DFT results

hydroxylated wurtzite ZnO(0001) (5.6 bridging OH/nm²), surface Zn atom (bonded to 3 O, and to O of the adsorbate; 1.1 Å below the adsorbate-free surface's top heavy atom; one of 2 alike) beside the adsorbed product of the step OH* + AcOH → OAc* + H2O, coverage 0.92 per nm²; r²SCAN ΔSCF on r²SCAN+rVV10 geometries (remark: the slab has an unscreened polarization field; the slab's own field lowers the top's lines by roughly 0.2 eV against the substrate's; its calibration, in a metal, may not carry over; the product may have lower forms); Zn 2p3/2 core ionization energy (relative to the vacuum level of the surface with no adsorbate, calibrated using one experimental peak) 1024.36 eV